Simulation summary

We ran DFT-LDA on triclinic SnSiGe₂O₈ (P1̄, #2) (remark: doubtful: it includes the strain energy of another functional's geometry) and found that its energy of mixing from SnGeO4 and SiGeO4 in the P21/c structure is -8.271 meV/atom.